First-principles data

RPBE gives an isolated Ag adatom on Al(111) under 1.5% biaxial tensile strain (remark: the same calculation in r2SCAN+rVV10 missed its lab check on metal adatoms) an adatom adsorption energy, E_ads = E(slab+atom) − E(slab) − E(atom) of -1.823 eV.
r²SCAN+rVV10 gives a single Ir adatom on Pt(111) under 3% of biaxial tension (remark: this method missed its lab check on metal adatoms; functionals disagree on its spin; the slab's magnetism may be an artefact) an adatom adsorption energy, E_ads = E(slab+atom) − E(slab) − E(atom) of -5.647 eV.
rev-vdW-DF2 gives a single B adatom on bare TiN(111), ending in Ti (remark: not checked against measurements) an adatom adsorption energy, E_ads = E(slab+atom) − E(slab) − E(atom) of -5.614 eV.
DFT-PBEsol predicts that a tantalum adatom on molybdenum (100) (remark: the same calculation in r2SCAN+rVV10 missed its lab check on metal adatoms) has an adatom adsorption energy, E_ads = E(slab+atom) − E(slab) − E(atom) of -8.918 eV.
r²SCAN+rVV10 gives a single Zn adatom on Si(100)-(2×1), with one OH and one H on each dimer, and every OH on the same side of the row (remark: this method missed its lab check on metal adatoms; the adatom is only metastable, as it can react with the surface) an adatom adsorption energy, E_ads = E(slab+atom) − E(slab) − E(atom) of -0.315 eV.
RPBE gives a platinum adatom on ruthenium (10-10) (remark: the same calculation in r2SCAN+rVV10 missed its lab check on metal adatoms; the program warned about an electronic state; the slab's magnetism may be an artefact) an adatom adsorption energy, E_ads = E(slab+atom) − E(slab) − E(atom) of -5.190 eV.
r²SCAN+rVV10 predicts that a single Co adatom on one layer of pseudomorphic Ir on Cu(111) (remark: this method missed its lab check on metal adatoms; probably depends on the cell's size; the added element's arrangement is assumed) has an adatom adsorption energy, E_ads = E(slab+atom) − E(slab) − E(atom) of -4.232 eV.
r²SCAN+rVV10 gives a single Co adatom on Ir(111) under 3% of biaxial compression (remark: this method missed its lab check on metal adatoms) an adatom adsorption energy, E_ads = E(slab+atom) − E(slab) − E(atom) of -3.941 eV.
RPBE predicts that a single Fe adatom on clean NiSi(010) (Pnma setting with b as the shortest axis) (remark: the same calculation in r2SCAN+rVV10 missed its lab check on metal adatoms; probably depends on the cell's size; functionals disagree on its spin; the thin slab distorts; the surface is metastable, as it has a lower form) has an adatom adsorption energy, E_ads = E(slab+atom) − E(slab) − E(atom) of -4.229 eV.
RPBE predicts that a single Fe adatom on uncoated ZrN(100) (remark: the same calculation in r2SCAN+rVV10 missed its lab check on metal adatoms; the program warned about an electronic state) has an adatom adsorption energy, E_ads = E(slab+atom) − E(slab) − E(atom) of -2.345 eV.
DFT-PBEsol gives an individual V atom on the (111) surface of Au (remark: the same calculation in r2SCAN+rVV10 missed its lab check on metal adatoms) an adatom adsorption energy, E_ads = E(slab+atom) − E(slab) − E(atom) of -3.518 eV.
RPBE gives isolated Al(ads) on biaxially strained Ta(110) (ε = −3%, compressive) (remark: the same calculation in r2SCAN+rVV10 missed its lab check on metal adatoms) an adatom adsorption energy, E_ads = E(slab+atom) − E(slab) − E(atom) of -3.328 eV.